Crystal  Space group  Functional  Calculated band gap E$_g$ [eV]
Ag$_5$Cu$_3$  P2/m, #10  LDA (VWN)  0.0